Simulation summary

purple plague (gold dialuminide) (space group Fm-3m, no. 225) / r2SCAN / root-mean-square Fermi velocity: 11.93 10⁵ m/s / plasma frequency along a: 7.77 eV / plasma frequency along b: 7.77 eV / plasma frequency along c: 7.77 eV
Ni<sub>5</sub>Si (space group Cmmm, no. 65) / r2SCAN / root-mean-square Fermi velocity: 3.18 10⁵ m/s / plasma frequency along a: 4.42 eV / plasma frequency along b: 4.39 eV / plasma frequency along c: 5.09 eV
Sr2Cu5Al5 (space group Amm2) / r2SCAN / root-mean-square Fermi velocity: 4.76 10⁵ m/s / plasma frequency along a: 3.16 eV / plasma frequency along b: 3.21 eV / plasma frequency along c: 3.47 eV
Co<sub>5</sub>FeGe<sub>3</sub> (space group P6<sub>3</sub>/mcm, no. 193) / r2SCAN / root-mean-square Fermi velocity: 2.26 10⁵ m/s
low-temperature Al<sub>11</sub>Mn<sub>4</sub> / r2SCAN / root-mean-square Fermi velocity: 3.28 10⁵ m/s / plasma frequency along a: 2.29 eV / plasma frequency along b: 2.89 eV / plasma frequency along c: 2.30 eV
Ba2Ca3Al5Si5 (space group P-6m2) / r2SCAN / root-mean-square Fermi velocity: 5.18 10⁵ m/s / plasma frequency along a: 3.85 eV / plasma frequency along b: 3.85 eV / plasma frequency along c: 1.82 eV
terbium trialuminide (space group R-3m, no. 166) / r2SCAN / root-mean-square Fermi velocity: 6.58 10⁵ m/s / plasma frequency along a: 4.16 eV / plasma frequency along b: 4.16 eV / plasma frequency along c: 4.30 eV
Al<sub>3</sub>GaLa (space group I4mm, no. 107) / r2SCAN / root-mean-square Fermi velocity: 6.61 10⁵ m/s / plasma frequency along a: 4.74 eV / plasma frequency along b: 4.74 eV / plasma frequency along c: 5.68 eV